First-principles data

Compound; Symmetry; System; Method; Cell volume per atom [Å³ per atom]
orthorhombic La2PtCu; Amm2; -2.4% biaxial strain in the (100) plane; DFT-PBEsol; 23.8
orthorhombic Cu2SiS2Te; Imm2; -; MACE-MPA-0 (machine-learned potential); 20.8